trigonal Sc₄CNS₂ [#164] by DFT (r2SCAN) -> plasma frequency 3.13 eV, rms Fermi velocity 4.46 ×10⁵ m/s, resistivity times mean free path 23.3 ×10⁻¹⁶ Ω m², lowest plasma frequency 0.94 eV, highest plasma frequency 3.77 eV, resistivity times mean free path along best axis 16.3 ×10⁻¹⁶ Ω m²
Zr2VPd4As4 [Pm] by DFT (r2SCAN) -> energy of formation -0.77 eV per atom
Rb2Fe(SO4)2·6H2O [P21/c] by r2SCAN+U -> elastic constant (C44) 9.5 GPa, elastic constant (C55) 14.1 GPa, elastic constant (C66) 6.9 GPa, elastic constant (C15) -6.6 GPa, elastic constant (C25) 1.1 GPa, elastic constant (C35) -3.3 GPa
tetragonal SrAu₂ZnSn [#119] by DFT (r2SCAN) -> energy of formation -0.55 eV per atom
monoclinic PbCu₂(AsO₄)(OH)₃·2H₂O [#14] by r2SCAN+rVV10 -> nearest neighbours (H–O) 0.97 Å, nearest neighbours (As–O) 1.68 Å, nearest neighbours (Cu–O) 1.90 Å, nearest neighbours (Pb–O) 2.35 Å
Ti3WMn2 [P4/mmm] by r2SCAN + spin-orbit coupling -> magnetic anisotropy constant 2.23 MJ/m³, magnetic anisotropy energy 0.65 meV per magnetic atom
C20H15ClN2O [P-1] by hybrid DFT (HSE06) -> theoretical least direct gap 2.42 eV, theoretical band gap with spin-orbit coupling 2.42 eV
Na3PuV2S6 [C2/m] by DFT (r2SCAN) -> mean Bader charge (Na) 0.86 e, mean Bader charge (Pu) 1.86 e, mean Bader charge (V) 1.48 e, mean Bader charge (S) -1.23 e
tetragonal La₄YSe₅ [#87] by r2SCAN+rVV10 -> wavelength (dip in reflectance) 400 nm, reflectance (dip in reflectance) 8 %
cubic MgZrPtCu [#216] by DFT (r2SCAN) (remark: metallic, and in good metals electrons carry most of the heat) -> bulk over shear modulus 3.04, longitudinal sound speed 4.59 km/s, transverse sound speed 2.19 km/s, mean sound speed 2.47 km/s, Debye temperature 287 K, minimum lattice thermal conductivity 0.76 W/(m K)
Rb2Ca2SbP [P4mm] by r2SCAN+rVV10 -> field gradient Vzz (Ca) -2.16 ×10²¹ V/m², field gradient's asymmetry (Ca) 0.83, quadrupole coupling size (Ca) 2.13 MHz, highest NQR line (Ca) 0.423 MHz, field gradient Vzz (Sb) 7.22 ×10²¹ V/m², field gradient's asymmetry (Sb) 0.00
cubic Eu₄Os₆O₁₉ [#197] by DFT (r2SCAN) -> states at the Fermi level 0.69 per eV per atom
hexagonal LaCuGe [#194] by DFT (r2SCAN) -> states at the Fermi level per eV per atom of its element (La 5d) 0.36, states at the Fermi level per eV per atom of its element (La 4f) 0.019, states at the Fermi level per eV per atom of its element (Cu 3d) 0.040, states at the Fermi level per eV per atom of its element (Ge 4s) 0.002, states at the Fermi level per eV per atom of its element (Ge 4p) 0.088
tetragonal Hf₃Pd₁₂Zn [#123] by DFT (r2SCAN) -> states at the Fermi level per eV per atom of its element (Hf 5d) 0.27, states at the Fermi level per eV per atom of its element (Pd 4d) 0.29, states at the Fermi level per eV per atom of its element (Zn 3d) 0.017
tetragonal MgZr₄ [#87] by DFT (r2SCAN) -> quadrupole coupling size (Zr) 9.97 MHz, highest NQR line (Zr) 2.93 MHz
orthorhombic CaCu₃Al₂ [#63] by DFT (r2SCAN) -> reflectance (450 nm) 54 %, reflectance (550 nm) 60 %, reflectance (633 nm) 63 %, reflectance (650 nm) 62 %